DFT results

Task: estimate the DFT (r2SCAN) result for a Zn atom (with a share of the trapped electrons; neighbours O at 2.01, 2.07 and 2.07 Å; nearest metal Ga at 2.40 Å; 1.41 Å from the defect) at an O vacancy holding one H (charge -1; as H on metal; the missing O was bonded to 2 In and 1 Zn; nearest metals Zn at 1.4 Å, Ga at 1.5 Å, In at 2.4 Å, Zn at 2.9 Å and Zn at 3.5 Å) in amorphous InGaZnO4 (cooled at 3 K/ps) (remark: a learned potential made the glass; metals trap two of the electrons, and in HSE06 such forms are almost never as stable as charge +1).
Answer: sphere-projected s population difference for the same atom (defective minus defect-free) 0.08